DFT results

Within PBEsol+U, a Ru substitutional on Cu in copper(I) oxide in Pn-3m (1 in 16) is found to have a theoretical highest occupied to lowest unoccupied eigenvalue gap of 0.000 eV.